CrIn12 (space group Im-3)
functional: PBEsol
remark: not the ground state
electronic density of states near the Fermi level (within about 0.4 eV): 0.490 states/eV per atom
spin polarization near the Fermi level: -3.80 %
Voigt–Reuss–Hill shear modulus: 12.07 GPa
VRH Young's modulus: 33.24 GPa
second-order elastic constant C11: 61.91 GPa
second-order elastic constant C12: 36.67 GPa